With HISS, we obtain for a regular Ge-Ge bond with an added F atom near the nitrided GeO₂/Ge(001) interface (1.1 Å into the Ge from interface 2) (remark: one site in one model; one charge is only metastable; the same calculation in HSE06 missed its lab check) an energy of the +1/0 charge transition level above the valence-band maximum of germanium of 0.98 eV.